Simulation summary

Q: What does the mean of r2SCAN and BEEF-vdW give for oxygen on Ru(0001) at +1% strain?
A: The Ead of O at 1/4 ML coverage is -2.93 eV, the adsorption energy E_ads of the O added between 1/4 and 1/2 ML is -2.29 eV, the differential Ead of O (θ from 1/2 to 1 ML) is -1.75 eV, the ΔΦ at 1/4 ML is 0.25 eV, the perpendicular O vibrational frequency at 1/4 ML is 466 cm⁻¹ and the layer inversion energy for the two outermost layers under adsorbed oxygen is 0.00 eV atom⁻¹.

Q: What does HSE06 (our DFT code, free layers: 2, k points: 12, layers: 4) give for O on Nb(110) under -2% strain?
A: The Ead of O at 1/4 ML coverage is -4.74 eV and the ΔΦ at 1/4 ML is -0.19 eV.

Task: estimate the the mean of r2SCAN and BEEF-vdW result for oxygen on a monolayer of Ir on Os on Ir(111).
Answer: Ead of O at 1/4 ML coverage -1.45 eV, adsorption energy E_ads of the O added between 1/4 and 1/2 ML -1.12 eV, differential Ead of O (θ from 1/2 to 1 ML) -0.16 eV, ΔΦ at 1/4 ML 0.46 eV, perpendicular O vibrational frequency at 1/4 ML 493 cm⁻¹ and layer inversion energy for the two outermost layers under adsorbed oxygen -0.047 eV atom⁻¹

Q: What does HSE06 (our DFT code, free layers: 2, k points: 12, layers: 4) give for chemisorbed O on 1 ML Rh/Pt(111) strained by -1.3%?
A: The Ead of O at 1/4 ML coverage is -2.67 eV and the ΔΦ at 1/4 ML is 0.63 eV.

Q: What does the mean of r2SCAN and BEEF-vdW give for oxygen chemisorbed on a one-atom-thick iron overlayer on the (111) face of copper?
A: The Ead of O at 1/4 ML coverage is -3.27 eV, the adsorption energy E_ads of the O added between 1/4 and 1/2 ML is -2.41 eV, the differential Ead of O (θ from 1/2 to 1 ML) is -1.58 eV, the perpendicular O vibrational frequency at 1/4 ML is 498 cm⁻¹ and the layer inversion energy for the two outermost layers under adsorbed oxygen is 0.72 eV atom⁻¹.

Task: estimate the HSE06 (VASP, free layers: 2, k points: 12, layers: 4) result for oxygen on a monolayer of Sc on Hf(0001).
Answer: Ead of O at 1/4 ML coverage -6.27 eV

Q: What does BEEF-vdW (VASP) give for O on Ag(111) under +0.5% strain?
A: The Ead of O at 1/4 ML coverage is -0.25 eV and the ΔΦ at 1/4 ML is 1.2 eV.

Q: What does the mean of r2SCAN and BEEF-vdW give for chemisorbed O on 1 ML Tc/Rh(111) strained by +5.5%?
A: The Ead of O at 1/4 ML coverage is -4.02 eV, the adsorption energy E_ads of the O added between 1/4 and 1/2 ML is -3.63 eV and the layer inversion energy for the two outermost layers under adsorbed oxygen is 0.32 eV atom⁻¹.

Task: estimate the the mean of r2SCAN and BEEF-vdW result for O/Pd(1 ML)/Au/Ag(111) (ε = +0.5%).
Answer: Ead of O at 1/4 ML coverage -1.24 eV, adsorption energy E_ads of the O added between 1/4 and 1/2 ML -0.96 eV and layer inversion energy for the two outermost layers under adsorbed oxygen 0.35 eV atom⁻¹

Q: What does the mean of r2SCAN and BEEF-vdW give for chemisorbed O on 1 ML Tc/Ir(111) strained by +4.5%?
A: The Ead of O at 1/4 ML coverage is -4.02 eV, the adsorption energy E_ads of the O added between 1/4 and 1/2 ML is -3.65 eV, the differential Ead of O (θ from 1/2 to 1 ML) is -3.17 eV, the ΔΦ at 1/4 ML is 0.02 eV, the perpendicular O vibrational frequency at 1/4 ML is 462 cm⁻¹ and the layer inversion energy for the two outermost layers under adsorbed oxygen is 0.36 eV atom⁻¹.

Q: What does BEEF-vdW (VASP, free layers: 2, k points: 12, layers: 4) give for oxygen on the (111) face of platinum?
A: The Ead of O at 1/4 ML coverage is -0.94 eV and the ΔΦ at 1/4 ML is 0.16 eV.

Task: estimate the r2SCAN (VASP, free layers: 3, k points: 12, layers: 7) result for O on Ir(111) under +5% strain.
Answer: Ead of O at 1/4 ML coverage -2.22 eV and adsorption energy E_ads of the O added between 1/4 and 1/2 ML -1.58 eV

Q: What does r2SCAN (VASP, four layers) give for chemisorbed O on 1 ML of Ir on Pt-covered Os(0001)?
A: The Ead of O at 1/4 ML coverage is -2.21 eV.

Task: estimate the r2SCAN (VASP, four layers) result for chemisorbed O on 1 ML of Mo on Pt-covered Pd(111).
Answer: Ead of O at 1/4 ML coverage -4.30 eV and adsorption energy E_ads of the O added between 1/4 and 1/2 ML -4.32 eV

Task: estimate the the mean of r2SCAN and BEEF-vdW result for O on Al(111) under +2% strain.
Answer: Ead of O at 1/4 ML coverage -4.50 eV, adsorption energy E_ads of the O added between 1/4 and 1/2 ML -4.96 eV, differential Ead of O (θ from 1/2 to 1 ML) -5.21 eV, ΔΦ at 1/4 ML -0.12 eV, perpendicular O vibrational frequency at 1/4 ML 372 cm⁻¹ and layer inversion energy for the two outermost layers under adsorbed oxygen 0.00 eV atom⁻¹

Q: What does r2SCAN (VASP, free layers: 2, k points: 12, layers: 4) give for chemisorbed O on 1 ML Ru/Ir(111) strained by +8%?
A: The Ead of O at 1/4 ML coverage is -3.67 eV and the adsorption energy E_ads of the O added between 1/4 and 1/2 ML is -2.71 eV.

Q: What does r2SCAN (VASP, free layers: 2, k points: 12, layers: 4) give for a +0.6% strained Ir/Ir/Pd(111) slab with adsorbed O atoms?
A: The Ead of O at 1/4 ML coverage is -1.90 eV.

Q: What does the mean of r2SCAN and BEEF-vdW give for O on Co(0001) under +3% strain?
A: The Ead of O at 1/4 ML coverage is -2.72 eV, the adsorption energy E_ads of the O added between 1/4 and 1/2 ML is -1.93 eV, the differential Ead of O (θ from 1/2 to 1 ML) is -1.11 eV, the ΔΦ at 1/4 ML is 0.60 eV, the perpendicular O vibrational frequency at 1/4 ML is 470 cm⁻¹ and the layer inversion energy for the two outermost layers under adsorbed oxygen is 0.00 eV atom⁻¹.

Task: estimate the RPA (VASP, free layers: 2, k points: 12, layers: 4) result for O on W(110) under -2% strain.
Answer: Ead of O at 1/4 ML coverage -4.17 eV and adsorption energy E_ads of the O added between 1/4 and 1/2 ML -4.04 eV

Task: estimate the r2SCAN (our DFT code, four layers) result for oxygen on a monolayer of Fe on Co on Fe(110) at +3% strain.
Answer: Ead of O at 1/4 ML coverage -3.71 eV

Task: estimate the the mean of r2SCAN and BEEF-vdW result for oxygen on a monolayer of Al on Ag(111) at +3% strain.
Answer: Ead of O at 1/4 ML coverage -4.47 eV, adsorption energy E_ads of the O added between 1/4 and 1/2 ML -4.52 eV, differential Ead of O (θ from 1/2 to 1 ML) -5.52 eV, ΔΦ at 1/4 ML -0.19 eV, perpendicular O vibrational frequency at 1/4 ML 318 cm⁻¹ and layer inversion energy for the two outermost layers under adsorbed oxygen 2.0 eV atom⁻¹

Q: What does the mean of r2SCAN and BEEF-vdW give for chemisorbed O on 1 ML Re/Pt(111) strained by +3%?
A: The Ead of O at 1/4 ML coverage is -3.83 eV, the adsorption energy E_ads of the O added between 1/4 and 1/2 ML is -3.56 eV, the differential Ead of O (θ from 1/2 to 1 ML) is -3.13 eV, the ΔΦ at 1/4 ML is -0.19 eV, the perpendicular O vibrational frequency at 1/4 ML is 457 cm⁻¹ and the layer inversion energy for the two outermost layers under adsorbed oxygen is 0.50 eV atom⁻¹.

Q: What does r2SCAN (VASP, free layers: 2, k points: 12, layers: 6) give for chemisorbed O on 1 ML Ag/Os(0001) strained by +1.6%?
A: The Ead of O at 1/4 ML coverage is -0.48 eV.

Task: estimate the BEEF-vdW (VASP, free layers: 2, k points: 12, layers: 4) result for oxygen on Re(0001) at -3% strain.
Answer: Ead of O at 1/4 ML coverage -3.18 eV, adsorption energy E_ads of the O added between 1/4 and 1/2 ML -3.06 eV and differential Ead of O (θ from 1/2 to 1 ML) -2.67 eV

Q: What does BEEF-vdW (VASP, free layers: 2, layers: 4) give for chemisorbed O on 1 ML of Pd on Rh-covered Ru(0001)?
A: The Ead of O at 1/4 ML coverage is -0.65 eV and the ΔΦ at 1/4 ML is 0.90 eV.

Task: estimate the r2SCAN (VASP) result for oxygen chemisorbed on a one-atom-thick technetium overlayer on the (0001) face of ruthenium.
Answer: Ead of O at 1/4 ML coverage -3.72 eV and perpendicular O vibrational frequency at 1/4 ML 518 cm⁻¹

Task: estimate the the mean of r2SCAN and BEEF-vdW result for oxygen on a monolayer of Rh on Ru on Os(0001).
Answer: Ead of O at 1/4 ML coverage -1.94 eV, adsorption energy E_ads of the O added between 1/4 and 1/2 ML -1.30 eV, differential Ead of O (θ from 1/2 to 1 ML) -0.71 eV, ΔΦ at 1/4 ML 0.52 eV, perpendicular O vibrational frequency at 1/4 ML 463 cm⁻¹ and layer inversion energy for the two outermost layers under adsorbed oxygen -0.016 eV atom⁻¹

Q: What does r2SCAN (VASP, four layers) give for O on Pd(111) under +2% strain?
A: The Ead of O at 1/4 ML coverage is -1.70 eV and the perpendicular O vibrational frequency at 1/4 ML is 454 cm⁻¹.